formula; symmetry; method; mean distance d_avg of the 10 nearest atoms from the Ag site [angstrom]
AgIn₃Pt; P2/m, monoclinic; DFT (r2SCAN); 2.940